First-principles data

Within transition-state theory on rev-vdW-DF2//r²SCAN+rVV10, the reaction C2H6ClSi* + H2 → C2H7ClSi + H* at a full inhibitor layer of dichlorodimethylsilane (bound by SiMe2Cl2 + H* → SiC2H6Cl* + HCl; 2.8 per nm²) on a-SiO2 slab with 4.1 surface OH per nm² (1.45 nm² cell, gas at 10 Pa) (remark: r2SCAN+rVV10 missed its lab check on layers' densities and losses; one patch of a glass that a learned potential made; the slab has a lower form) is found to have an E_a(from adsorbed state, 250 °C) in the Arrhenius rate law of 2.48 eV, a log10 of the surface reaction rate constant relative to the adsorbed state, k in s⁻¹, T = 250 °C of -14.0, a log10 k_r (reverse reaction, k_r in s⁻¹) at 250 °C of -2.1 and a log10 of the reaction probability per surface collision at 250 °C of -26.8.